Calculated properties

According to HSE06, dialuminum trisulfide in I41md has a compression modulus of 33 GPa. According to r2SCAN+D3(BJ), C10H16N2O3Se4 in C2/c has a lowest optical phonon frequency at Γ (imaginary shown as negative) of 13.58 cm-1. According to TASK, C7H9NO2S in P1 has a calculated minimum direct band gap of 4.948 eV. At the r2SCAN level, Cd1 Mg1 O7 Zn5 in R3m (at a pressure of 2.5 GPa) shows a volume of 12 Å3/atom.